Computed values

With r2SCAN with HSE06 band edges, we obtain for antisite germanium on the magnesium sublattice (Ge_Mg) in tetragonal Ba2 Ge2 Mg1 O7 [P-42_1m, tetragonal] (under the most favorable growth conditions for the defect) (remark: further charges may be stable) a midgap formation energy of -0.72 eV.
Calculations on tungsten substituting for tantalum (W_Ta) in triclinic F1 O3 Ta1 Zn1 [P-1, triclinic] (under the most favorable growth conditions for the defect) with r2SCAN with HSE06 band edges yield a midgap formation energy of -0.40 eV.
Calculations on lanthanum substituting for barium (La_Ba) in monoclinic Ba1 O10 Sc2 Si3 [P2_1/m, monoclinic] (under the most favorable growth conditions for the defect) with r2SCAN with HSE06 band edges yield a midgap formation energy of -0.21 eV.
With r2SCAN with HSE06 band edges, we obtain for cobalt substituting for magnesium (Co_Mg) in trigonal Ba1 Mg1 O8 Si2 Sr2 [P-3m1, trigonal] (under the most favorable growth conditions for the defect) (remark: further charges may be stable) a midgap formation energy of 0.28 eV.
Calculations on sulfur substituting for fluorine (S_F) in monoclinic F1 O1 Y1 [P2_1/c, monoclinic] (under the most favorable growth conditions for the defect) with r2SCAN with HSE06 band edges (remark: further charges may be stable) yield a midgap formation energy of 1.01 eV.
Calculations on N on O's site in Ba3P6O6N8 [P-3] (in equilibrium with the phases into which the crystal would decompose) with r2SCAN with HSE06 band edges yield a midgap formation energy of 0.81 eV.
With r2SCAN with HSE06 band edges, we obtain for O on N's site in SrC2O2N2 [R3c] (site 18b at 0.04 0.13 0.38, in equilibrium with the phases into which the crystal would decompose) a midgap formation energy of 1.72 eV.
Calculations on chlorine substituting for oxygen (Cl_O) in monoclinic calcium zinc oxide (CaZn3O4) [Cm, monoclinic] (2a position (0.31, 0, 0.29), optimal growth conditions for forming this defect) with r2SCAN with HSE06 band edges (remark: further charges may be stable) yield a midgap formation energy of -1.17 eV.
With r2SCAN with HSE06 band edges, we obtain for magnesium substituting for gallium (Mg_Ga) in triclinic bismuth gallium oxide (Bi25GaO39) [P1, triclinic] (under the most favorable growth conditions for the defect) (remark: further charges may be stable) a midgap formation energy of 0.91 eV.
With r2SCAN with HSE06 band edges, we obtain for manganese substituting for tin (Mn_Sn) in orthorhombic strontium tin sulfide (SrSnS3) [Pnma, orthorhombic] (under the most favorable growth conditions for the defect) (remark: further charges may be stable) a midgap formation energy of 0.62 eV.
With r2SCAN with HSE06 band edges, we obtain for aluminum substituting for silicon (Al_Si) in rhombohedral Ba1 F6 Si1 [R-3m, rhombohedral] (under the most favorable growth conditions for the defect) (remark: further charges may be stable) a midgap formation energy of -1.84 eV.
Calculations on a silicon self-interstitial (Si_i) in orthorhombic Mg2 O4 Si1 [Cmc2_1, orthorhombic] (under the most favorable growth conditions for the defect) with r2SCAN with HSE06 band edges (remark: further charges may be stable) yield a midgap formation energy of 4.17 eV.
Calculations on interstitial Sc in Sc11Nb3O24 [P1] (in the growth that favours it most) with r2SCAN with HSE06 band edges (remark: further charges may be stable) yield a midgap formation energy of -0.56 eV.
Calculations on potassium substituting for barium (K_Ba) in cubic Ba2 O6 Sb1 Sc1 [Fm-3m, cubic] (under the most favorable growth conditions for the defect) with r2SCAN with HSE06 band edges (remark: further charges may be stable) yield a midgap formation energy of -0.71 eV.
With r2SCAN with HSE06 band edges, we obtain for sulfur substituting for nitrogen (S_N) in orthorhombic Cs1 F2 H4 N1 [Pnma, orthorhombic] (in equilibrium with the competing phases the host would decompose into) a midgap formation energy of 0.85 eV.
Calculations on Al on Zr's site in HfZr3O8 [I-42m] (site 2b at 0 0 0.5, in the growth that favours it most) with r2SCAN with HSE06 band edges yield a midgap formation energy of 0.53 eV.
With r2SCAN with HSE06 band edges, we obtain for chromium substituting for niobium (Cr_Nb) in fergusonite LaNbO4 (under the most favorable growth conditions for the defect) a midgap formation energy of 0.37 eV.
With r2SCAN with HSE06 band edges, we obtain for niobium substituting for titanium (Nb_Ti) in monoclinic Ge1 O4 Ti1 [P2_1/c, monoclinic] (under the most favorable growth conditions for the defect) (remark: further charges may be stable) a midgap formation energy of -0.74 eV.
Calculations on niobium substituting for titanium (Nb_Ti) in monoclinic barium magnesium titanium nitride (BaMg3TiN4) [Cm, monoclinic] (under the most favorable growth conditions for the defect) with r2SCAN with HSE06 band edges (remark: further charges may be stable) yield a midgap formation energy of -0.03 eV.
Calculations on Ba on Zr's site in Ba7Zr(BO3)6 [R-3] (in the growth that favours it most) with r2SCAN with HSE06 band edges (remark: further charges may be stable) yield a midgap formation energy of -1.17 eV.
Calculations on Cd on Na's site in Na4CdU3N8 [R-3m] (site 3a at 0 0 0, in equilibrium with the phases into which the crystal would decompose) with r2SCAN with HSE06 band edges (remark: further charges may be stable) yield a midgap formation energy of 0.79 eV.
Calculations on silicon substituting for niobium (Si_Nb) in B-Nb2O5 [C2/c, monoclinic] (under the most favorable growth conditions for the defect) with r2SCAN with HSE06 band edges yield a midgap formation energy of 2.51 eV.
Calculations on O on S's site in kermesite (Sb2OS2) [P-1] (site 2i at 0.49 0.21 0.81, in the growth that favours it most) with r2SCAN+rVV10 with HSE06 band edges (remark: further charges may be stable) yield a midgap formation energy of 0.47 eV.
With r2SCAN with HSE06 band edges, we obtain for Gd on Li's site in Li8Nb2O9 [P-1] (site 2i at 0.29 0.63 0.05, in the growth that favours it most) (remark: further charges may be stable) a midgap formation energy of -1.05 eV.